Computed values

| compound | space group | theory | remark | E$_{form}$ [eV/atom] |
|---|---|---|---|---|
| YScSi$_{2}$O$_{7}$ | No. 5 | DFT-PBE | doubtful: it includes the strain energy of another functional's geometry | -3.18 |
| MnNiP | No. 189 | DFT (LDA) | doubtful: it includes the strain energy of another functional's geometry | -0.58 |
| K$_{2}$Co$_{4}$Zn$_{2}$O$_{7}$ | No. 136 | PBE+U | - | -1.46 |
| Bi$_{2}$Sr$_{2}$CaCu$_{2}$O$_{8}$ (Bi2212) | No. 139 | PBE+D3 | doubtful: it includes the strain energy of another functional's geometry | -1.68 |